reaction Ru(CH3C(O)CHC(CH2)O)(acac)(CO)2* → Ru(acac)(CO)2* + CH3C(O)CHC(CH2)O* on Ru(0001) precovered with 15.7 Si per nm², 1.59 nm² cell, acac: acetylacetonate by r2SCAN+rVV10//rev-vdW-DF2 (remark: the same calculation in rev-vdW-DF2 missed its lab check on clean surfaces' barriers; the search may have missed a lower arrangement of the layer; the barrier may be far too high, as the top wasn't joined to the reactant; no saddle, as the path falls straight to the products; further bonds break past the saddle) → ΔE from the separately adsorbed products to the top of the proposed path 2.47 eV